Simulation summary

Within WC, a CoPtCu(110) slab [P4mm, #99] (7.6 Å thick) is found to have a net spin moment of 0.66 Bohr magnetons per atom.
A (010)-cut slab of AgCo2NiF8 (film thickness ~10 Å, plane indexed on the ordered lattice, Br replacing the outermost F atoms) was studied in DFT-PBEsol, where its net spin moment equals 0.73 Bohr magnetons per atom.
a Co3PtNi3(0001) slab [P63/m, #176] (4.1 Å thick) was studied in DFT-HSE06, where its net spin moment equals 1.38 Bohr magnetons per atom.
The (110) surface of Zr4VCN4 [I4mm] (9.0 Å film) was studied in DFT-r2SCAN, where its net spin moment equals 0.21 Bohr magnetons per atom.
Ti2Fe3Pt4 [C2/m] was studied in DFT-HSE06, where its net spin moment equals 1.04 Bohr magnetons per atom.
Within DFT-PBEsol, CoNiCu2 [C2/m, #12] is found to have a net spin moment of 0.53 Bohr magnetons per atom.
a Rb2RuCl5Br(100) slab [I4mm, #107] (7.0 Å thick) was studied in DFT-HSE06, where its net spin moment equals 0.22 Bohr magnetons per atom.
Within DFT-PBEsol, CoAuIn [Imma, #74] is found to have a net spin moment of 0.26 Bohr magnetons per atom.
Within rev-vdW-DF2, NbCr2SeS5 [Cm, #8] is found to have a net spin moment of 0.52 Bohr magnetons per atom.
Mn2AuN [R-3m, #166] was studied in HISS, where its net spin moment equals 1.91 Bohr magnetons per atom.
Within r2SCAN+rVV10, Mg4MnPd5 [P4/mmm, #123] (remark: not the ground state) is found to have a net spin moment of 0.46 Bohr magnetons per atom.
Within DFT-PBEsol, an AgCoF4(010) slab [Cmmm, #65] (3.6 Å thick) (remark: not the ground state) is found to have a net spin moment of 0.64 Bohr magnetons per atom.
Within DFT-r2SCAN, the (11-20) surface of IrRh2CoAl4 [R-3m] (4.2 Å film) is found to have a net spin moment of 0.20 Bohr magnetons per atom.
A (11-20)-cut slab of PdTe (≈10 Å thick, Pd → Fe substitution at the outermost Pd sites) was studied in TM, where its net spin moment equals 0.39 Bohr magnetons per atom.
Within DFT-HSE06, a EuI2(010) slab [P21/c, #14] (8.1 Å thick) is found to have a net spin moment of 2.33 Bohr magnetons per atom.
Within DFT-r2SCAN, a MnCo3Ga4(110) slab [P4/mmm, #123] (9.9 Å thick) is found to have a net spin moment of 0.66 Bohr magnetons per atom.